Computed values

Within r²SCAN, a regular interfacial Si-N bond at polar 4H-SiC faces covered by nitrided SiO2 (0.3 Å into the amorphous SiO2 from interface 1, the Si face, (0001), of 4H-SiC against nitrided SiO2, total charge 0, reaction: among the atoms of Si-N + HCl, a step that breaks Si-C and Cl-H and forms Si-Cl, Si-C and N-H) (remark: one path at one site in one model; a more direct path may be much lower; more than one step, with one saddle converged; not checked against measurements) is found to have an energy of the transition state relative to the neutral site alone and HCl in the gas of 2.24 eV.